[LAK on r2SCAN geometries] amorphous InGaZnO4 (cooled at 270 K/ps), Ga atom (bonded to 4 O; 2.37 Å from the defect) at interstitial H (charge -1; as a hydroxyl; nearest metals Ga at 2.4 Å, In at 2.5 Å, Zn at 2.6 Å, In at 2.7 Å and Zn at 2.7 Å) (remark: such values missed their lab check; a learned potential made the glass; it may ionize in a larger cell; metals trap two of the electrons, and in HSE06 such forms are almost never as stable as charge +1; includes a lasting rearrangement of the glass): ⁷¹Ga C_Q = -22.6 MHz